DFT results

When a Ga atom (neighbours O at 1.88, 1.92, 1.96 and 1.97 Å; H at 1.68 Å; nearest metal Zn at 2.78 Å; 1.68 Å from the defect) at an O vacancy with one H 2.3 Å away (charge 0; as H on metal; the missing O was bonded to 3 Ga; the metals nearest to the vacant site are Ga at 1.8 Å, Ga at 2.0 Å, Ga at 2.2 Å, Ga at 3.1 Å and Zn at 3.4 Å) in gallium zinc oxide (amorphous, 5 Ga per 1 Zn) is calculated with LAK on r²SCAN geometries (remark: a learned potential made the glass; this form is never the stable one in HSE06), the integrated s spin density within the atom's PAW sphere is -0.003 electrons, the p component of the local spin magnetization in the PAW sphere is 0.001 electrons and the d spin density integrated over the atom's PAW sphere is 0.006 electrons.